We ran PET-OMat-S (machine-learned potential) on a neutral vacant Ti site (VTi) in TiCrIr₆ (space group P4/mmm) (32-atom supercell, elemental reference states) and found that its ΔE_f is 4.62 eV.
When Al replacing Zn (AlZn) (site 4 of 5) in MgZn₅S₃Se₃ (space group Cm) (1/15 substitution) is calculated with HSE, the computed largest eigenvalue gap in the neighborhood of the Fermi level is 2.892 eV and the computed occupied-unoccupied gap is 0.000 eV.
When the TiCo₃(101̄0) surface (space group P6₃/mmc) (slab thickness = 10.9 Å) is calculated with r2SCAN+rVV10 (remark: doubtful), the work function φ is 4.86 eV.
When ordered Hf₀.₁₂₅Zr₀.₈₇₅N (space group P6̄m2) is calculated with GGA-PBEsol, the formation energy per atom is -1.88 eV per atom.